Simulation summary

adlayer of CoCp on Si-terminated CoSi2(111), surface cell area 1.49 nm² by rev-vdW-DF2 → work function at a coverage of 4.7 per nm² 4.59 eV, Δq_Bader per adsorbate (mean, negative for electron gain) at 4.7 nm⁻² -0.19 e
adsorbed layer of SiF on Si-terminated NiSi2(111), surface cell area 1.15 nm² by rev-vdW-DF2 (remark: the surface itself rearranges) → work function at a coverage of 11.3 per nm² 6.65 eV, Δq_Bader per adsorbate (mean, negative for electron gain) at 11.3 nm⁻² 0.08 e
pseudomorphic Ta on V(100), 3 monolayers by r²SCAN+rVV10 (remark: the slab's magnetism may be an artefact) → work function Φ 4.67 eV, d_min between first-ML atoms and substrate V 2.71 Å, net Bader charge per atom of the first layer -0.14 e, unsigned Hirshfeld spin moment per atom in the outermost layer 0.00 μB, top-layer d-band centroid relative to the Fermi energy 0.82 eV
iridium (211) surface with adsorbed CN, surface cell area 1.09 nm² by rev-vdW-DF2 → work function at a coverage of 0.9 per nm² 5.59 eV, Δq_Bader per adsorbate (mean, negative for electron gain) at 0.9 nm⁻² -0.78 e, work function at a coverage of 2.7 per nm² 5.99 eV, Δq_Bader per adsorbate (mean, negative for electron gain) at 2.7 nm⁻² -0.69 e, work function at a coverage of 4.6 per nm² 6.66 eV, Δq_Bader per adsorbate (mean, negative for electron gain) at 4.6 nm⁻² -0.55 e
adsorbed NO on Si-terminated PtSi(011), with lattice axes ordered b < a < c, surface cell area 1.58 nm² by rev-vdW-DF2 → work function at a coverage of 5.1 per nm² 6.54 eV, Δq_Bader per adsorbate (mean, negative for electron gain) at 5.1 nm⁻² -1.71 e
F-adsorbed RuAl(110) (θ = 16.0 F/nm², initially adsorbate-free surface), 1.00 nm² surface cell by r²SCAN+rVV10 (remark: a rebuilt layer, which a real surface needn't reach; r2SCAN+rVV10's magnetism here may be an artefact; this method missed its lab check on level shifts) → work function Φ 5.98 eV, work-function difference, modified minus unmodified surface 1.14 eV
adlayer of NiCp on Ni/Si-terminated NiSi(111), surface cell area 1.16 nm² by rev-vdW-DF2 (remark: a forced packing, past saturation) → work function at a coverage of 5.2 per nm² 4.63 eV, Δq_Bader per adsorbate (mean, negative for electron gain) at 5.2 nm⁻² -0.29 e
molybdenum (321) surface with adsorbed HCOO, surface cell area 1.11 nm² by rev-vdW-DF2 (remark: at best metastable in rev-vdW-DF2; a forced packing, past saturation) → work function at a coverage of 13.5 per nm² 5.91 eV, Δq_Bader per adsorbate (mean, negative for electron gain) at 13.5 nm⁻² -0.79 e
layer of adsorbed SiF on Si-terminated TiSi(210) (lattice parameters b < c < a), surface cell area 0.97 nm² by rev-vdW-DF2 → work function at a coverage of 1.0 per nm² 4.72 eV, Δq_Bader per adsorbate (mean, negative for electron gain) at 1.0 nm⁻² -0.42 e, work function at a coverage of 6.2 per nm² 6.15 eV, Δq_Bader per adsorbate (mean, negative for electron gain) at 6.2 nm⁻² -0.23 e, work function at a coverage of 8.2 per nm² 6.37 eV, Δq_Bader per adsorbate (mean, negative for electron gain) at 8.2 nm⁻² -0.21 e
S/Al(110) with 8.9 S atoms nm⁻² adsorbed on the originally clean surface, 0.90 nm² surface cell by r²SCAN+rVV10 (remark: a rebuilt layer, which a real surface needn't reach; this method missed its lab check on level shifts) → work function Φ 4.32 eV, work-function difference, modified minus unmodified surface 0.14 eV
an adlayer of SiF on Pt(111), 1.29 nm² cell by rev-vdW-DF2 → work function at a coverage of 0.8 per nm² 5.95 eV, Δq_Bader per adsorbate (mean, negative for electron gain) at 0.8 nm⁻² 1.35 e, work function at a coverage of 2.3 per nm² 5.92 eV, Δq_Bader per adsorbate (mean, negative for electron gain) at 2.3 nm⁻² 1.35 e, work function at a coverage of 4.7 per nm² 6.14 eV, Δq_Bader per adsorbate (mean, negative for electron gain) at 4.7 nm⁻² 1.31 e
Cl-adsorbed TiN(100) (θ = 1.4 Cl/nm², initially adsorbate-free surface), 0.71 nm² surface cell by RPBE//r²SCAN+rVV10 → work function Φ 4.06 eV, work-function difference, modified minus unmodified surface 1.43 eV